{"compound": "lanthanum gadolinium oxide La3GdO", "space_group": "Pm-3m", "method": "r2SCAN", "density [g/cm³]": 6.94, "cohesive energy [eV/atom]": 4.96, "states at Fermi level [per eV per atom]": 0.79}
{"compound": "intermetallic MnRuAl2", "space_group": "P4/mmm", "method": "r2SCAN", "density [g/cm³]": 6.50, "energy above competing phases [meV/atom]": 28, "cohesive energy [eV/atom]": 4.73, "states at Fermi level [per eV per atom]": 0.31}